With rev-vdW-DF2, we obtain for [CH3][N]1[SiH]2[N]([CH3])[C]12[CH3] adsorbed on Co(0001) (remark: some starts fell apart, so it may be short-lived) a shortest Si-Co distance (adsorbate Si, surface Co) of 2.18 angstrom, a shortest H-Co distance (adsorbate H, surface Co) of 1.57 angstrom, a d$_{max}$(C-N) within the adsorbate of 1.44 angstrom, a nitrogen–silicon bond length in the adsorbate of 1.86 angstrom, a silicon–hydrogen bond length in the adsorbate of 1.78 angstrom and a silicon–carbon bond length in the adsorbate of 2.32 angstrom.